First-principles data

LDA run on WSbBi in I4/mmm finished: near-Fermi-level density of states (DOS, window half-width ≈ 0.2 eV) = 0.460 states/eV per atom
PBEsol run on KTlZn2As2 in P-3m1 finished: heat of formation = -0.24 eV per atom